First-principles data

Compound; Space group; Case; Method; Remark; Pair binding energy (negative = bound) [eV]
Zr4Nb2CN5; P3m1; large pair separation; r2SCAN; doubtful; -0.556
Si6ON7; Pm; short dopant–dopant distance; PET-OMat-S+D3(BJ) (machine-learned potential); -; 0.855
Sr8H8Br7Cl; P4mm; large pair separation; r2SCAN; -; -0.007
Mg6Zn2Te7I; Cm; large pair separation; revTPSS; doubtful: it includes the strain energy of another functional's geometry; -0.886
Mg7Ge7C2N12; R-3; far pair; PBE; doubtful: it includes the strain energy of another functional's geometry; -0.105
AlPb5S2Se2Te2; Cm; far pair; MACE-MPA-0 (machine-learned potential); -; 0.625
AlGe10Si; P1; short dopant–dopant distance; r2SCAN+rVV10; doubtful: it includes the strain energy of another functional's geometry; 0.580
MgCdZn4O5Cl; P1; short dopant–dopant distance; r2SCAN+D3(BJ)+SOC; doubtful: it includes the strain energy of another functional's geometry; 0.584
Li21Al2Ga12; P-1; short dopant–dopant distance; PET-MAD-S 1.6 (machine-learned potential); -; 0.019
Hg9Zn9P2S16; Cm; middle pair; PBEsol; doubtful: the reference from which the result counts may be unsound; -0.207
Sn6Al2Si13Ge21; Cm; short dopant–dopant distance; LDA; doubtful: it includes the strain energy of another functional's geometry; 0.335
Sc9Al6C2N13; Cm; short dopant–dopant distance; PW91; doubtful: it includes the strain energy of another functional's geometry; -0.755
B2Si13Sn15; Cm; close pair; LAK; doubtful: it includes the strain energy of another functional's geometry; 0.216
In8RuP6As3; Cm; large pair separation; PBE; doubtful: it includes the strain energy of another functional's geometry; -0.204
Si7P; Amm2; middle pair; MACE-MPA-0 (machine-learned potential); -; 0.093
Sn3Si15Ge16Sb2; R3m; large pair separation; r2SCAN; doubtful: it includes the strain energy of another functional's geometry; -0.222
In2Si25C27; Imm2; short dopant–dopant distance; PBE; doubtful: it includes the strain energy of another functional's geometry; -0.370
Cs2Os4O11N; P1; large pair separation; PET-MAD-S 1.6 (machine-learned potential); doubtful; 0.022
In2Ga9GeAs12; P3m1; far pair; r2SCAN+D3(BJ); doubtful: it includes the strain energy of another functional's geometry; -0.040
Al7SnSe6S2; Cm; large pair separation; r2SCAN+rVV10; doubtful: it includes the strain energy of another functional's geometry; -0.113
GaAl6SiAs8; P1; short dopant–dopant distance; GFN1-xTB (tight binding); -; -0.751
Sc9Al9S2N16; P3; short dopant–dopant distance; PBE; -; -1.260
Hf3Zr4ON6; P-1; short dopant–dopant distance; PBEsol; doubtful: it includes the strain energy of another functional's geometry; 0.159
Pt4S2SbSe5; Pm; middle pair; PET-MAD-S 1.6 (machine-learned potential); doubtful: it includes the strain energy of another functional's geometry; 0.050